formula & symmetry & case & functional & E$_{surf}$ with the bulk solid and H$_2$ molecules as reference states [J m⁻²] \\
\hline
hexagonal-diamond Ge & P63/mmc & (10-10) surface, 10.4 Å film, hydrogen-capped & SevenNet-0 (machine-learned potential) & 0.078 \\